Computed values

crystal	symmetry	functional	result
C13H17N3O	P21	r2SCAN+rVV10	average Bader volume of C 9.0 Å^3; average Bader volume of H 6.6 Å^3; average Bader volume of O 13.7 Å^3; average Bader volume of N 13.2 Å^3
CsHoSnCl6	P312	r2SCAN+rVV10	average Bader volume of Cs 39.8 Å^3; average Bader volume of Ho 14.7 Å^3; average Bader volume of Sn 22.4 Å^3; average Bader volume of Cl 35.8 Å^3
Na3Cu2O4	P21/c	DFT (r2SCAN)	average Bader volume of Na 8.7 Å^3; average Bader volume of Cu 13.6 Å^3; average Bader volume of O 16.2 Å^3
CdNiPt2O6	Cmmm	r2SCAN+U	average Bader volume of Cd 13.2 Å^3; average Bader volume of Ni 11.4 Å^3; average Bader volume of Pt 12.8 Å^3; average Bader volume of O 10.3 Å^3
C12H15FN2O4	C2	r2SCAN+rVV10	average Bader volume of C 7.9 Å^3; average Bader volume of H 5.1 Å^3; average Bader volume of O 16.4 Å^3; average Bader volume of N 12.6 Å^3; average Bader volume of F 15.1 Å^3
K2ZnGe2O6	C2221	DFT (r2SCAN)	average Bader volume of K 20.2 Å^3; average Bader volume of Zn 11.2 Å^3; average Bader volume of Ge 7.9 Å^3; average Bader volume of O 17.0 Å^3
VRh2Pt	Amm2	DFT (r2SCAN)	average Bader volume of V 9.0 Å^3; average Bader volume of Rh 14.7 Å^3; average Bader volume of Pt 16.7 Å^3
NdCoSb2	P4/nmm	DFT (r2SCAN)	average Bader volume of Nd 20.5 Å^3; average Bader volume of Co 14.6 Å^3; average Bader volume of Sb 29.8 Å^3
Ga4Al3	C2/m	DFT (r2SCAN)	average Bader volume of Ga 19.9 Å^3; average Bader volume of Al 14.4 Å^3
K3Hg3(SO3)2Br5	Pnma	DFT (r2SCAN)	average Bader volume of K 21.3 Å^3; average Bader volume of Hg 24.2 Å^3; average Bader volume of S 7.2 Å^3; average Bader volume of Br 36.2 Å^3; average Bader volume of O 18.5 Å^3
RhCu3Al6	P3m1	DFT (r2SCAN)	average Bader volume of Rh 31.2 Å^3; average Bader volume of Cu 21.5 Å^3; average Bader volume of Al 8.7 Å^3
ordered Mg0.5Zn0.5Ni2O4	C2/m	r2SCAN+U	average Bader volume of Mg 4.6 Å^3; average Bader volume of Zn 8.7 Å^3; average Bader volume of Ni 7.7 Å^3; average Bader volume of O 12.1 Å^3
Rb2Cu3PdF12	R-3m	r2SCAN+U	average Bader volume of Rb 29.4 Å^3; average Bader volume of Cu 9.0 Å^3; average Bader volume of Pd 10.5 Å^3; average Bader volume of F 14.8 Å^3
Ba3Hf2O5S2	I4/mmm	DFT (r2SCAN)	average Bader volume of Ba 23.1 Å^3; average Bader volume of Hf 10.4 Å^3; average Bader volume of O 14.1 Å^3; average Bader volume of S 29.4 Å^3
Na3Tl3CaCl8	R-3m	r2SCAN+rVV10	average Bader volume of Na 9.2 Å^3; average Bader volume of Tl 31.3 Å^3; average Bader volume of Ca 12.9 Å^3; average Bader volume of Cl 33.7 Å^3
CsTaVS5	P-1	r2SCAN+rVV10	average Bader volume of Cs 36.2 Å^3; average Bader volume of Ta 12.2 Å^3; average Bader volume of V 9.6 Å^3; average Bader volume of S 29.4 Å^3
Mg2Ni3Ge2	Pmma	DFT (r2SCAN)	average Bader volume of Mg 6.1 Å^3; average Bader volume of Ni 15.4 Å^3; average Bader volume of Ge 22.6 Å^3
AgPdSbO4	Imma	DFT (r2SCAN)	average Bader volume of Ag 19.5 Å^3; average Bader volume of Pd 16.6 Å^3; average Bader volume of Sb 9.4 Å^3; average Bader volume of O 12.3 Å^3
NaLi2CuS2	Ibam	DFT (r2SCAN)	average Bader volume of Na 9.2 Å^3; average Bader volume of Li 3.7 Å^3; average Bader volume of Cu 20.2 Å^3; average Bader volume of S 35.3 Å^3
gibbsite (Al(OH)3)	-	r2SCAN+rVV10	average Bader volume of Al 3.2 Å^3; average Bader volume of O 14.3 Å^3; average Bader volume of H 1.9 Å^3
YMgNiPd	F-43m	DFT (r2SCAN)	average Bader volume of Y 14.6 Å^3; average Bader volume of Mg 6.3 Å^3; average Bader volume of Ni 22.9 Å^3; average Bader volume of Pd 27.8 Å^3
SrNiF5	P212121	r2SCAN+U	average Bader volume of Sr 16.5 Å^3; average Bader volume of Ni 7.0 Å^3; average Bader volume of F 12.8 Å^3
Ca3LaPd2	Pmc21	DFT (r2SCAN)	average Bader volume of Ca 16.7 Å^3; average Bader volume of La 28.5 Å^3; average Bader volume of Pd 44.2 Å^3
Pd2RhO6	P42/mnm	DFT (r2SCAN)	average Bader volume of Pd 10.9 Å^3; average Bader volume of Rh 10.6 Å^3; average Bader volume of O 10.5 Å^3